Simulation summary

Calculations on C9H16O4 [C2/c] with r2SCAN+rVV10 shifted to the HSE06 gap yield a refractive index at 589 nm at 34° to the c axis of 1.57, a refractive index at 589 nm for light polarized at 11° to a of 1.61 and a refractive index along the b axis at 589 nm of 1.63.
Calculations on Al2Ni2Se5 [P-3m1] with r2SCAN+rVV10 shifted to the HSE06 gap yield an ordinary index n_o at 589 nm (E ⊥ c) of 3.54 and a c-axis refractive index at 589 nm of 3.25.
Calculations on CrFeO8P2 [P2_1/m] with r2SCAN+U shifted to the HSE06 gap yield a refractive index along the b axis at 589 nm of 1.88, a refractive index at 589 nm for light polarized at 41° to a of 1.90 and a refractive index at 589 nm at 42° to the c axis of 1.95.
With r2SCAN shifted to the HSE06 gap, we obtain for CFO2Rb [P2_1/m] a refractive index at 589 nm at 19° to the c axis of 1.35, a refractive index at 589 nm for light polarized at 36° to a of 1.45 and a refractive index along the b axis at 589 nm of 1.53.